- beta-Ga2O3 [C2/m], Al on Ga's site next to Ca on Ga's site, charge 0, spin 1/2, on the Ga site with 6 O at a mean 2.00 Å and the Ga site with 6 O at a mean 2.00 Å, about C1 symmetry, nucleus: Al with 6 O at 1.88 to 1.96 Å, part of the defect, 1.96 Å from the atom with the most spin: DD-PBE0 on HSE06 geometries (remark: the isotropic part lacks core polarization) isotropic component of the aluminum-27 hyperfine interaction -16.6 MHz, ²⁷Al dipolar hyperfine coupling b (A∥ = a_iso + 2b) 1.23 MHz
- fluorinated hexagonal (wurtzite) ZnO(10-10) with a surface F density of 11.9 nm⁻², O atom (bonded to C, and to 2 Zn of the surface) of intact adsorbed acetic acid, adsorbed at an areal density of 0.75/nm²: r2SCAN+rVV10 (remark: the surface is metastable, as it has a lower form) r(O-C) 1.27 Å, smallest r(O–Zn) to a substrate atom 2.12 Å, d_max(O–Zn_surf) 2.18 Å, height above the topmost non-hydrogen atom of the adsorbate-free surface -0.7 Å
- SiH3* on Ru(10-15) bearing 2.4 pre-adsorbed N,N′-dimethylacetamidinate (Me-amd) ligands per nm², 1.69 nm² cell, Me-amd: N,N'-dimethylacetamidinate: rev-vdW-DF2 (remark: this method missed its lab check on clean surfaces; an adsorbed state may be short-lived) formation energy relative to SiH4(g) and H2(g) -2.29 eV
- O vacancy plus H close to the interface between amorphous HfO2 and a MoS2 monolayer, depth in a-HfO2 = 1.1 Å, relative to interface 1: r2SCAN+rVV10 (remark: one site in one model; a metastable level in HSE06; the passivant doesn't stay bonded at the defect; includes a wider rearrangement of the stack; a broken-symmetry spin state; its depth differs with its charge; the same calculation in HSE06 missed its lab check) defect level (0/-1) above the valence band edge of monolayer MoS2 1.37 eV
- the gas-phase dissociation YCl2(NMe2) → YCl2 + NMe2: ωB97M-V//ωB97X-D3(BJ) (remark: not checked against measurements) bond dissociation energy (BDE) at 0 K 3.81 eV
- B1-phase AlN with Ga occupying 8.33% and La occupying 8.33% of cation sites, stress-free, Al40Ga4La4N48 SQS supercell, one configuration: HSE06 on r2SCAN+rVV10 geometries (remark: not checked against measurements) E_VBM − E_VBM(wurtzite), aligned at the anions -0.06 eV, CBM relative to wurtzite CBM (aligned at the anions) 0.12 eV
- gaseous SbMe2(OSiMe3), name: dimethyl(trimethylsiloxo)antimony: ωB97X-D3(BJ) Sb–C distance (center to ligand) 2.127 Å, d(Sb–O) 1.964 Å, C–Sb–C angle 94 deg, min ∠C-Sb-O 93 deg, largest carbon–antimony–oxygen bond angle 95 deg
- H2O adsorbed on the Al-terminated Ni2Al3(10-11) surface: optB88-vdW//rev-vdW-DF2 (remark: the same calculation in rev-vdW-DF2 missed its lab check) adsorption energy ΔE_ads (exothermic negative) -0.74 eV
- non-crystalline In-Zn oxide of metal composition In:Zn = 1:5, Zn atom (bonded to 4 O; 3.76 Å from the defect) at an O vacancy holding one H (charge -1; as H on metal; the missing O was bonded to 1 In and 3 Zn; nearest metals Zn at 1.8 Å, Zn at 2.0 Å, Zn at 2.2 Å, In at 2.7 Å and Zn at 3.0 Å): LAK on r2SCAN geometries (remark: such values missed their lab check; a learned potential made the glass; it may ionize in a larger cell; metals trap two of the electrons, and in HSE06 such forms are almost never as stable as charge +1; includes a lasting rearrangement of the glass) ⁶⁷Zn NQCC (C_Q) 25.2 MHz
- bare β-Si3N4(0001), C atom (bonded to H and 2 C, and to Si of the surface; C-C 1.48 Å, C-surface Si 1.91 Å) of adsorbed MgCp2 (with a ligand detached from its metal), coverage 0.67 per nm²: r2SCAN on r2SCAN+rVV10 geometries (remark: the surface is metastable, as it has a lower form; partly dissociated, with a bond stretched by over 18%; at best metastable, as a reacted form is lower) Bader atomic charge q(C) in the electronic ground state -0.67 e, Bader charge of C with the core hole (hole charge included) -1.42 e, extra electrons in the adsorbate's Bader volumes with the core hole relative to the ground state (overestimate of charge transfer) 0.23
- adsorbed CHF3 on the hydroxylated (001) surface of monoclinic HfO2, with 7.6 bridging OH groups per nm², adsorbed without dissociation, 0.95/nm²: ωB97M-V//r2SCAN+rVV10 (remark: not checked against measurements) adsorbate binding energy Eb (more negative = stronger binding) -0.49 eV
- amorphous In-Ga-Zn oxide (In:Ga:Zn = 1:3:6), O atom (neighbours Ga at 1.88 Å (which has 5 O), Zn at 1.88 Å (4 O), Zn at 1.92 Å (4 O); 3.15 Å from the defect) at interstitial H (charge -1; as H on metal; nearest metals Zn at 1.6 Å, Zn at 1.9 Å, Zn at 2.7 Å, Ga at 2.9 Å and Zn at 3.3 Å): r2SCAN ΔSCF (remark: not checked against measurements; a learned potential made the glass; usually not the lowest form at this charge; includes a lasting rearrangement of the glass; without the cell's charged background, about 0.2 eV higher per unit of positive charge) O 1s core-level binding energy shift relative to the O average in the defect-free film -0.40 eV